Computed values

Within r2SCAN+D4, AlTiTe3Cl [P-3m1] is found to have a formation enthalpy of -0.94 eV/atom.
Fe3AlB4 [Pmmm] was studied in r²SCAN, where its formation enthalpy equals -0.18 eV/atom.
Within r2SCANh, Bi3Ge5PoO15(BO3) [P1] is found to have a formation enthalpy of -1.65 eV/atom.
NiTiTe2 [P3m1] was studied in r²SCAN, where its formation enthalpy equals -0.75 eV/atom.
Ti2TaFe6AlSi2 [Immm] was studied in r2SCAN+rVV10, where its formation enthalpy equals -0.44 eV/atom.
AlP (aluminum monophosphide) [Pbca] was studied in r²SCAN, where its formation enthalpy equals -0.67 eV/atom. When AlP (F-43m) is measured, the formation enthalpy is -0.8525 eV/atom (298 K, relative to white phosphorus).
Within r²SCAN, ZnGeP2 (zinc germanium diphosphide) [P-42c] is found to have a formation enthalpy of -0.27 eV/atom. As measured, ZnGeP2 (I-42d) has a formation enthalpy of -96.7 kJ/mol.
HfZr2Se6 [P-3m1] was studied in r2SCAN+D4, where its formation enthalpy equals -1.57 eV/atom.
Pd2Au10Sn3 [Cm] was studied in r²SCAN, where its formation enthalpy equals -0.09 eV/atom.
Ti3SnO8 [Pmma] was studied in r2SCAN+U, where its formation enthalpy equals -2.93 eV/atom.
Within HSE, Na2LiGe3S6 [P-1] is found to have a formation enthalpy of -0.79 eV/atom.
Within r²SCAN, La31SnO32Se8S16 [Cm] is found to have a formation enthalpy of -3.07 eV/atom.
Cr12As24H [Pm] (no spin) was studied in r²SCAN, where its formation enthalpy equals 0.01 eV/atom.
Within r²SCAN, Y2BiO2 [I4/mmm] is found to have a formation enthalpy of -2.94 eV/atom.
Pt2CuGa [Pmmn] was studied in r²SCAN, where its formation enthalpy equals -0.48 eV/atom.
Within r2SCAN+rVV10, Cd2BeTe3 [P2_1/c] is found to have a formation enthalpy of -0.45 eV/atom.